SbNbCl8 in Cmmm
functional: PBE+D3(BJ)
volume: 27 Å³/atom

orthorhombic ordered Sn$_{0.25}$Ge$_{0.75}$O$_2$ in No. 71, +1.6% axial strain in the [010] direction
functional: rigid-ion Morse (force field)
energy relative to the unstrained cell: 3.069 meV/atom
uniaxial stress, positive in tension: 6.024 GPa

tetragonal InNiSb$_2$ in No. 115
functional: DFT (PBE)
remark: doubtful: it includes the strain energy of another functional's geometry
energy of formation: 0.1 eV/atom

cubic MgO in No. 216
functional: PET-OMat-S (machine-learned potential)
longitudinal speed of sound in a polycrystal: 8.212 km/s
transverse speed of sound in a polycrystal: 4.396 km/s
elastic Debye temperature: 633.5 K
experiment: MgO (Fm-3m): Debye temperature 945 K (300 K, from elastic constants); MgO (rock salt, Fm-3m): longitudinal speed of sound 9.708 km/s (298 K, Hill average from single-crystal constants, ultrasonic pulse), transverse speed of sound 6.046 km/s (298 K, Hill average of single-crystal elastic constants, ultrasonic pulse)

rhombohedral ordered Mg$_{0.5}$Cd$_{0.5}$Te in No. 160
functional: PET-OMat-S (machine-learned potential)
volume: 35 Å³/atom

MgZnO2 in P4/mmm
functional: rigid-ion Morse (force field)
lowest optical phonon at the zone centre (negative if imaginary): 202.3 cm⁻¹

trigonal W$_2$MoO$_9$ in No. 164, +1.6% axial strain in the [0001] direction
functional: CHGNet 0.3.0 (machine-learned potential)
volume: 14 Å³/atom

hexagonal Ge$_3$Hf$_3$N$_8$ in No. 174
functional: DFT (r2SCAN)
volume: 15 Å³/atom

cubic Fe$_4$C in No. 221, NM calculation
functional: DFT (LDA)
remark: doubtful
volume: 9 Å³/atom

WMoN2 in Pmc21, -2.4% biaxial strain in the (010) plane, other dimensions held
functional: WC
density of states within about 0.2 eV of the Fermi level: 0.396 states/eV per atom
energy relative to the unstrained cell: 36.69 meV/atom
mean in-plane stress, positive in tension: -25.82 GPa

clinoenstatite-type MgGeO$_3$, with the lattice vectors of MgSiO$_3$
functional: optB88-vdW
remark: doubtful
hole mass (harmonic mean over directions): 2.961 m_e

GdNiAl9 in P63/mmc
functional: PBE+U
lattice constant a: 7.531 Å
lattice constant c: 7.881 Å